First-principles data

crystal; symmetry; case; functional; remark; result
Au2Se4O11; C2/c, no. 15; N_O, site 8f at 0.1 0.01 0.5; r²SCAN with HSE06 band edges; -; "ZPL position for hole capture by a center of charge -1 2.28 eV; d_FC (hole capture, initial charge state -1) 0.65 eV; mean phonon energy ħω for hole capture at q = -1 60 meV; ΔE_b (classical, nonradiative hole capture, q = -1) 1.02 eV; luminescence band maximum for radiative capture of a hole by the defect with charge -1 1.63 eV; luminescence band width at 300 K for capture of a hole by the defect with charge -1 0.51 eV"
hexagonal lanthana; -; V_La-Ge_La pair; r2SCAN meta-GGA; Ge_La–v_La can rearrange into a lower defect; "metastable (−2/−1) charge transition level above the VBM 0.36 eV; metastable (−3/−2) charge transition level above the VBM 3.79 eV"